Simulation summary

Compound & Symmetry & Case & Method & Result \\
\hline
Nb$_2$W$_5$ & R-3m & - & DFT-PBEsol & softest optical mode frequency at q = 0 (negative if unstable) 135.8 cm-1; phonon resistivity ρ$_{ph}$ perpendicular to c at T = 300 K 4.121 uOhm cm; phonon contribution to the c-axis resistivity at 300 K 4.740 uOhm cm; total EPC strength λ 0.197; electron mean free path at 300 K 22.30 nm \\
Rh$_3$PtAl$_4$ & Pmmm & pressure: 6 GPa & DFT-r2SCAN & atomic volume 13.2 A^3/atom \\
In5P2As2Sb & Cm & +1.6% uniaxial strain along [100] & DFT-HSE06 & calculated lowest direct bandgap 0.349 eV \\
Cu$_2$Al & Cmcm & - & DFT-PBEsol & atomic volume 12.2 A^3/atom \\